Calculated properties

| crystal | system | theory | remark | result |
|---|---|---|---|---|
| N dangling bond, backed by two Si, with its N atom replaced by Se, near the Si(001)/Si4O5N2 interface | 3.7 Å from interface 2 on the amorphous Si4O5N2 side | r2SCAN | one site in one model; not checked against measurements | passivation reaction energy (negative if exothermic) exchanging atoms with trigonal Se and N2 molecules (Fermi level at mid-gap of Si) -0.49 eV |
| Se replacing a dangling-bond N atom whose back-bonds go to two Al and one Ga, near an interface of SiO2 on polar Al0.25Ga0.75N | depth 1.0 Å in the Al0.25Ga0.75N, N-polar (000-1) face against SiO2, interface 2 | HSE06 | one site in one model; not checked against measurements | passivation reaction energy (negative if exothermic) exchanging atoms with trigonal Se and N2 molecules (Fermi level at mid-gap of Al0.25Ga0.75N) -0.25 eV |